Simulation summary

[RPBE//rev-vdW-DF2] SiClN(CH₃)₂ on MnP-type RhSi(011), Si-terminated, in the b < a < c axis setting (remark: the same calculation in rev-vdW-DF2 missed its lab check): formation energy referenced to gas-phase CH₄, NH₃, SiH₄, HCl and H₂ = 0.36 eV
[optB88-vdW//rev-vdW-DF2] CH₂NH₂(ads) on Rh(111) (remark: the same calculation in rev-vdW-DF2 missed its lab check): formation energy relative to CH₄(g), NH₃(g) and H₂(g) = 0.11 eV
[r²SCAN] interstitial Cl in amorphous In-Ga-Zn oxide (In:Ga:Zn = 1:1:4), at a site where it rests at charge -1 as a chloride ion, with Cl bonded to Zn at 2.50 Å, Zn at 2.83 Å, In at 2.84 Å, Fermi level at the conduction band minimum, against ½Cl2 (remark: a learned potential made the glass; not checked against measurements; one site in one model): defect formation energy E^f[X^q] for q = -1 = -1.20 eV
[HSE06] O interstitial in amorphous In-Ga-Zn-O (In:Ga:Zn = 2:3:1), site forming a peroxide in charge state 0, one O bonded to Ga (1.89 Å) and In (2.37 Å), the other to Ga (1.94 Å) and In (2.20 Å), Fermi level at the CBM, relative to ½O₂ (remark: a learned potential made the glass; not checked against measurements, and a related check on crystals missed; one site in one model): defect formation energy E^f[X^q] for q = 0 = 1.03 eV, defect formation energy E^f[X^q] for q = -2 = -0.69 eV
[r²SCAN] F_i in amorphous In₂O₃, at a site where it rests at charge -1 as a fluoride ion, with F bonded to In at 2.23 Å, In at 2.40 Å, In at 2.41 Å, In at 2.58 Å, Fermi level at the conduction band minimum, against ½F2 (remark: a learned potential made the glass; not checked against measurements; one site in one model): defect formation energy E^f[X^q] for q = -1 = -3.31 eV
[r²SCAN] one excess H2O in molecular or dissociated (2 OH) form in a-InGaZnO (In/Ga/Zn = 2/1/3), at a site beside a void where it rests at charge 0 as two hydroxyls, with O bonded to Zn at 1.92 Å, Zn at 2.01 Å, In at 2.25 Å, and O bonded to Zn at 1.92 Å, Zn at 2.06 Å, Zn at 2.20 Å, Fermi level at the conduction band minimum, against water vapour (remark: a learned potential made the glass; not checked against measurements, and a related check on crystals missed; without dispersion; one site in one model): defect formation energy E^f[X^q] for q = 0 = -0.81 eV
[r²SCAN+rVV10//rev-vdW-DF2] Ti(NH₃)I₄ adsorbate on the N/Ti-terminated TiN(100) facet (remark: the same calculation in rev-vdW-DF2 missed its lab check): formation energy taking Ti(s), HI(g), NH₃(g) and H₂(g) as the reference states = -10.22 eV
[HSE06] one added water molecule (whole or as two hydroxyls) in amorphous In-Zn oxide (In:Zn = 5:1), at a site beside a void where it rests at charge 0 as two hydroxyls, with O bonded to Zn at 2.00 Å, In at 2.27 Å, In at 2.28 Å, and O bonded to Zn at 2.10 Å, In at 2.20 Å, In at 2.22 Å, Fermi level at the conduction band minimum, against water vapour (remark: a learned potential made the glass; not checked against measurements, and a related check on crystals missed; without dispersion; one site in one model): defect formation energy E^f[X^q] for q = 0 = -1.36 eV
[RPBE//rev-vdW-DF2] Ti(N(CH3)2)Cl2 adsorbed on Si/Ti-terminated C54-TiSi2(131) (axes a < b < c) (remark: the same calculation in rev-vdW-DF2 missed its lab check): formation energy referenced to solid Ti and gas-phase CH₄, NH₃, HCl and H₂ = -2.85 eV
[r²SCAN+rVV10//rev-vdW-DF2] surface-bound CHCHCH on (101̄1)-oriented hexagonal MoSi₂ with silicon termination (remark: the same calculation in rev-vdW-DF2 missed its lab check): formation energy with CH₄(g) and H₂(g) as reference states = 2.62 eV
[r²SCAN+rVV10//rev-vdW-DF2] CCHCH₂CHCCCH₂CO(ads) on Ir(111) (remark: the same calculation in rev-vdW-DF2 missed its lab check): formation energy relative to CH₄(g), H₂O(g) and H₂(g) = 7.88 eV
[HSE06] single F-for-O substitution in an amorphous InGaZnO₄ model obtained by cooling at 3 K ps⁻¹, averaged over sites, Fermi level at EC, chemical potentials from ½F₂ and ½O₂ (remark: a learned potential made the glass; not checked against measurements; some sites trap no further electrons): defect formation energy E^f[X^q] for q = +1 = -0.72 eV
[optB88-vdW//rev-vdW-DF2] atomic oxygen adsorbed on molybdenum (110) with N(CH₃)₂ preadsorbed at 4.5 per nm², A = 1.12 nm² (remark: the same calculation in rev-vdW-DF2 missed its lab check on clean surfaces): formation energy with H₂O(g) and H₂(g) as reference states = -1.79 eV, ΔΔE_ads vs. clean surface (positive = weaker binding) = 0.12 eV
[RPBE//rev-vdW-DF2] atomic Al adsorbed on Al/Ni-terminated NiAl(110) precovered with 12.8 Al per nm², 0.94 nm² cell (remark: the same calculation in rev-vdW-DF2 missed its lab check on clean surfaces): ΔE_form vs. Al(s) = 0.15 eV, ΔΔE_ads vs. clean surface (positive = weaker binding) = -0.19 eV
[HISS] O vacancy near the interface of HfO₂/SiO₂ on the (001) surface of Si, 2.7 Å into the amorphous HfO2 from interface 2, the first interface of SiO2 with HfO2, at a site bonded to 3 Hf, Fermi level at the VBM of Si, against O2 molecules (remark: one site in one model; a lower structure may be missing; not checked against measurements): E^f (q = +2) = 5.20 eV
[HSE06] one excess H2O in molecular or dissociated (2 OH) form in a-InGaZnO (In/Ga/Zn = 4/2/3), at a site beside a void where it rests at charge 0 as two hydroxyls, with O bonded to Zn at 2.00 Å, In at 2.28 Å, In at 2.30 Å, and O bonded to Ga at 1.92 Å, In at 2.25 Å, Fermi level at the conduction band minimum, against water vapour (remark: a learned potential made the glass; not checked against measurements, and a related check on crystals missed; without dispersion; one site in one model): defect formation energy E^f[X^q] for q = 0 = -1.38 eV